r²SCAN+rVV10 run on TiVCl4 (P2/c) finished: volume per atom = 21.4 Å3/atom
r²SCAN run on MnHf2TaN5 (C2/m) finished: volume per atom = 12.6 Å3/atom
r²SCAN+rVV10 run on Ga3S7 (Cm) finished: volume per atom = 23.1 Å3/atom
r²SCAN run on BaLa3Y2ScHfO12 (P1) finished: volume per atom = 14.6 Å3/atom